{"compound": "K6IBr5", "space_group": "C2/m", "method": "r2SCAN+rVV10", "ΔE(VB1–VB2) [eV]": 0.00}
{"compound": "TlMgPS4", "space_group": "P21/m", "method": "r2SCAN meta-GGA", "ΔE(VB1–VB2) [eV]": 0.06}
{"compound": "SrAu2Te2", "space_group": "I41/amd", "method": "r2SCAN+rVV10", "ΔE(VB1–VB2) [eV]": 0.00}
{"compound": "K2CaTiO4", "space_group": "Pmn21", "method": "r2SCAN meta-GGA", "ΔE(VB1–VB2) [eV]": 0.00}